| Formula | Case | Method | Remark | Result |
|---|---|---|---|---|
| gas-phase ion-pair formation e⁻ + Mg(EtCp)(NH2) → Mg(NH2)⁺ + EtCp⁻ + e⁻ | - | B2GP-PLYP-D3(BJ)//ωB97X-D3(BJ) | not checked against measurements | thermodynamic threshold (T = 0 K) 8.90 eV |
| the reaction SiH3Cl* → SiH2Cl* + H* on Ni/Si-terminated NiSi(111) precovered with 7.8 Ni per nm² | 1.16 nm² cell | RPBE//rev-vdW-DF2 | not checked against measurements; an adsorbed state may be short-lived; it may split as it lands | ΔrE for separately adsorbed species -0.96 eV |